Computed values

When TiSiO4 in P321 is calculated with MS2, the electron effective mass is 2.44 m₀.
When a 2D sheet of CdZnF4 is calculated with PBE+SOC, the electron effective mass is 0.56 m₀.
We ran GGA-PBEsol on PbSn3O4 in Cm (at 2 GPa) and found that its electron effective mass is 0.24 m₀.
We ran r2SCAN meta-GGA on W3MoO12 in P4 and found that its electron effective mass is 0.28 m₀.